Calculated properties

Crystal & Space group & Method & Result \\
\hline
Al2SeTe2 & R-3m & PBE+D3(BJ) & density 5.233 g/cm³; mean distance to the nearest neighbour 2.691 Å; lattice constant a 3.848 Å; lattice constant c 28.81 Å; mean distance from the Al site to its 6 nearest neighbours 2.729 Å \\
InAgSe & P4/mmm & PBE & density 5.776 g/cm³; mean distance to the nearest neighbour 2.795 Å; lattice constant a 3.753 Å; lattice constant c 6.159 Å; mean distance from the Ag site to its 4 nearest neighbours 2.653 Å \\